DFT results

SevenNet-l3i5 (machine-learned potential) run on CaGaN3Sr2 (#123) finished: lowest q = 0 optical phonon frequency ν_opt (minus sign if imaginary) = 61.26 cm-1